Calculated properties

FeSi-type AlPt by HSE06 hybrid DFT (remark: not checked against measurements) => G/A (ballistic) across (001) 0.195 ×10¹⁵ S/m², G/A (ballistic) across (110) 0.189 ×10¹⁵ S/m², G/A (ballistic) across (111) 0.195 ×10¹⁵ S/m², direction-averaged specific Sharvin conductance 0.193 ×10¹⁵ S/m²
O-deficient orthorhombic Pca2_1 Hf0.25Zr0.75O2 with uncompensated vacancies on 4.69% of the O sites, unstressed, disorder represented by a single Zr24Hf8O61 quasirandom cell by r²SCAN+rVV10 => mass per unit volume 7.115 g/cm3, effective polar phonon frequency 316 1/cm
single S atom on a pristine freestanding h-BN monolayer, permeation TS by r²SCAN+rVV10 (remark: bonds of the sheet break open; within the noise) => 3rd highest harmonic wavenumber of the guest with the sheet frozen 26 1/cm
amorphous SiO2 with 4.1 OH per nm², O atom (in C3H9O3Si; bonded to C and Si; accepting an H bond from O) of the adsorbed product of the step O-H* + SiPh(OMe)3 → O-Si(OMe)3* + C6H6, coverage 0.69 per nm² by HSE06 ΔSCF on r²SCAN+rVV10 geometries (remark: its lab check passed, but had no case like this; one small patch, and a learned potential made the glass; the surface is metastable, as it has a lower form; the product may have lower forms) => O 1s core ionization energy (relative to the vacuum level of the surface with no adsorbate, calibrated using one experimental peak) 538.52 eV, ΔBE(O 1s) vs. the substrate peak 0.35 eV
melt-quenched amorphous InGaZnO4 (quench rate 270 K/ps), O atom (bonded to 3 In and 1 Zn; 3.07 Å from the defect) at an O vacancy holding two H (charge 0; as two H on metals; the missing O was bonded to 2 In and 2 Zn; nearest metals Zn at 1.8 Å, Zn at 2.0 Å, In at 2.2 Å, Ga at 3.4 Å and Ga at 3.5 Å) by r2SCAN meta-GGA (remark: not checked against measurements; a learned potential made the glass; includes a lasting rearrangement of the glass; with the core hole its sign may differ) => initial-state O 1s core-level binding energy shift relative to the O average in the defect-free film 0.10 eV, initial-state O 1s core-level shift (CLS) from the same atom's binding energy in the pristine structure -0.08 eV
the reaction CH3C(CH3)N* + O* → CH3C(CH2)N* + OH* on Mo(321) by rev-vdW-DF2 (remark: not checked against measurements) => reaction energy for separately adsorbed reactants and products 0.02 eV
single gas-phase pair of neutral P and Rb atoms, lowest electronic state identified by scalar-relativistic r²SCAN => highest occupied one-electron energy level at an internuclear separation of 0.2 Å -4.84 eV, highest occupied one-electron energy level at an internuclear separation of 0.25 Å -4.82 eV, highest occupied one-electron energy level at an internuclear separation of 0.3 Å -5.17 eV, highest occupied one-electron energy level at an internuclear separation of 0.35 Å -4.03 eV, highest occupied one-electron energy level at an internuclear separation of 0.4 Å -4.05 eV, highest occupied one-electron energy level at an internuclear separation of 0.45 Å -3.64 eV
a-In–Ga–Zn–O with cation ratio In:Ga:Zn = 1:3:6, Zn atom (bonded to 4 O at 2.01 to 2.05 Å), quenched structure 2, no defects by r2SCAN meta-GGA (remark: such values missed their lab check; a learned potential made the glass; the sign means little, as η is near 1) => ⁶⁷Zn quadrupolar coupling constant C_Q -15.0 MHz, EFG asymmetry parameter η 0.99
reaction Cu(hfac)(vtms)* → Cu(hfac)* + vtms* on Al-terminated θ-CuAl2(001), hfac: hexafluoroacetylacetonate, vtms: vinyltrimethylsilane, SiC5H12 by harmonic transition-state theory on rev-vdW-DF2 (remark: this method missed its lab check on barriers; it probably has a faster way to split; only an estimate, as no saddle converged) => log10(k_f/s⁻¹) at 200 °C 3.4, log10(k_f/s⁻¹) at 300 °C 5.2, log10(k_f/s⁻¹) at 400 °C 6.6, log10 k_b (s⁻¹ per site, unit coverages) at 300 °C -3.4, log10 γ at 300 °C, γ = reaction probability per gas-surface collision 0.0
the gas-phase reaction InEt2(hmds) → InEt(hmds) + Et, hmds: bis(trimethylsilyl)amido by ωB97M-V//PBE0-D3(BJ) (remark: not checked against measurements) => bond dissociation enthalpy at 298 K 245.5 kJ mol⁻¹, reaction Gibbs free energy at 298 K and 1 bar 187 kJ mol⁻¹, reaction Gibbs free energy at 500 K and 1 bar 145 kJ mol⁻¹, reaction Gibbs free energy at 700 K and 1 bar 104 kJ mol⁻¹
monoanion [TaF5(OH)]⁻ in water solution, oct., spin mult. 1 by ωB97M-V/SMD//B3LYP-D4 with no outer waters => minimum tantalum–fluorine Wiberg bond index 0.62, max Wiberg BO for Ta–F bonds 0.67, Wiberg index for the tantalum–hydroxide bond 1.02
F in place of one Cu atom 3.6 Å below the Cu(100) surface by rev-vdW-DF2 (remark: this method missed its lab check on pure metals) => formation energy of substitutional F on the Cu site relative to HF(g) − 1/2 H2(g) and Cu(s) 1.90 eV, energy of segregation from the corresponding site 5.4 Å deep to this site (negative if favorable) 0.06 eV
two H at a single O vacancy site in amorphous In Zn oxide with In and Zn in the atomic ratio 1:5, E_F = E_CBM, μ referenced to ½O2 and ½H2 by r2SCAN meta-GGA (remark: a learned potential made the glass; not checked against measurements) => standard deviation of the formation energy over sites, charge state +2 0.41 eV, standard deviation of the formation energy over sites, charge state 0 0.37 eV
WSi2 (tungsten disilicide) (I4/mmm), C11b phase, strained along the (100) normal, no lateral cell relaxation by r2SCAN meta-GGA (remark: past the first instability in r2SCAN) => elastic strain energy per atom under a tensile strain of 18% 428.7 meV/atom, elastic strain energy per atom under a tensile strain of 21% 545.4 meV/atom, elastic strain energy per atom under a tensile strain of 24% 662.5 meV/atom, elastic strain energy per atom under a tensile strain of 27% 777.7 meV/atom
the reaction BCl2* → BCl* + Cl* on Ru(0001) by rev-vdW-DF2 (remark: this method missed its lab check) => forward activation barrier from the adsorbed reactant 0.03 eV
β-silicon nitride, O interstitial, lowest-energy configuration for each charge state by DD-r²SCAN (remark: not checked against measurements) => relaxation volume in charge state +1 with the Fermi level at the valence band maximum 10.3 Å3, relaxation volume in charge state +1 with the Fermi level at the conduction band minimum 12.6 Å3
rutile-type TiO2, (001) film strained 25% of the way to the lattice of MoO2, space group I212121, the ideal rutile cell's axes a ≤ b, single domain at 0 K and fixed strain by r²SCAN+rVV10 with PBEsol's Born charges and ε∞ (remark: this method missed its lab check; its symmetry isn't settled; undoped rutile TiO2 comes out much too soft) => relative permittivity normal to the film between −1 and +1 MV/cm 390, field-induced polarization perpendicular to the film at 1 MV/cm 34.41 μC/cm², dielectric energy storage density under a field of 1 MV/cm perpendicular to the film 16.24 J/cm³
substitutional I at a site 1.8 Å below the Ir(100) surface, I moves off-site on relaxation by rev-vdW-DF2 (remark: the real surface reconstructs, unlike this one; metastable, as the impurity lies over 1 eV lower away from the site) => height of I relative to the top atomic plane of the clean surface -0.86 Å, I off-centering distance 0.96 Å, d_min(I–Ir) 2.53 Å, Bader net atomic charge Q(I) 0.53 e, greatest distance moved by a host atom 0.43 Å
Al–O bond cleavage in Al(OH)F(H2O)-OAl(OH)2(H2O) (a cluster model of Al2O3) by HF2⁻ in aqueous solution, 3 extra explicit H2O, [etchant] = 1 M, incoming ligand coordinates to the metal first by B3LYP-D4/C-PCM (remark: this method missed its lab check; the metal has fewer neighbors than in many solids, so may react far more easily than its film; the metal may hold too few waters; ωB97M-V's barriers on metals are below measured ones; forms with a further bridge, which can be much lower, were left out) => increase in Gibbs energy at 25 °C across the pair of points setting the barrier in ωB97M-V 34.7 kJ mol⁻¹
clean TiN(100) surface after uptake of 11.2 H atoms/nm², removal of one surface atom as TiH(g), lateral cell area of 0.71 nm² by RPBE//r²SCAN+rVV10 (remark: not checked against measurements; a rebuilt layer, which a real surface needn't reach; an upper bound) => ΔE_rem (minimum over sites found, any ligands supplied by the surface) 6.64 eV
adsorbate-free Si(100) with buckled Si-Si dimers in a p(2×2) arrangement, surface Si atom (bonded to 3 Si, and to Ti of the adsorbate; 0.1 Å below the adsorbate-free surface's top heavy atom; one of 2 alike) beside reacted TiBr4 (split into Br3Ti (on Si) and Br (on Si)), 0.85 nm⁻² coverage by PBEsol ΔSCF on r²SCAN+rVV10 geometries (remark: its lab check passed, but had no case like this; other products may be lower) => Si 2p3/2 core ionization energy (relative to the vacuum level of the surface with no adsorbate, calibrated using one experimental peak) 104.18 eV, ΔBE(Si 2p3/2) vs. the substrate peak -0.16 eV
the aqueous equilibrium [NbOCl2(OH)2(H2O)]⁻ ⇌ [NbOCl2(OH)3]²⁻ + H⁺ by DLPNO-CCSD(T)/CBS//B3LYP-D4 plus ωB97M-V/SMD solvation with no outer waters and a literature proton hydration energy (remark: the same calculation in ωB97M-V/SMD missed its lab check; the method's mean absolute error on like measurements is 4.4 log units) => −log₁₀ K_a (T = 25 °C) 8.6
a-In–Ga–Zn–O with cation ratio In:Ga:Zn = 3:1:2, O atom (bonded to 2 In and 1 Zn at 2.00 to 2.18 Å), quenched structure 5, no defects by r2SCAN meta-GGA (remark: such values missed their lab check; a learned potential made the glass) => ¹⁷O quadrupole coupling C_Q (eQV_zz/h) 4.49 MHz, EFG asymmetry parameter η 0.60
HfO2 in the tetragonal P42/nmc structure with Sc replacing 6.25% of the cations, charge-balanced by vacancies on 1.56% of the O sites, coherent with the (111) plane of the polar phase at 0% biaxial strain, in its own most stable orientation, one SQS supercell (Hf30Sc2O63) by r²SCAN+rVV10 (remark: the tetragonal cell is distorted, and is tetragonal only on average) => average QTAIM atomic charge of Sc 2.12 e, average QTAIM atomic charge of Hf 2.73 e, average QTAIM atomic charge of O -1.37 e